Computed values

Compound & Space group & Theory & Elastic stiffness coefficient c33 [GPa] & Elastic stiffness coefficient c44 [GPa] \\
\hline
LaYAl2O6 & P4/mmm & DFT-PBEsol & 380.1 & 153.6 \\